DFT results

tetragonal Fe3Ni4Ga (P4/mmm)
functional: GGA-PBEsol
compression modulus: 200 GPa

trigonal TaMo3CN3 (P3m1)
functional: GGA-PBEsol
compression modulus: 259 GPa